compound; symmetry; case; theory; N(E) within ~0.4 eV of E_F [states/eV per atom]
hexagonal VWN2; P-6m2; substitutional oxygen impurity at the nitrogen site (O(N)), 25% O; GGA-PBE; 0.389
monoclinic Ga2AlBN2As2; Pm; -; r²SCAN+rVV10; 0.082
tetragonal TaNb2Ru9; P4/mmm; -; GGA-PBE; 1.142
cubic SrIrP; P213; neutral phosphorus vacancy (V(P)), 24-atom cell; r²SCAN+rVV10; 0.390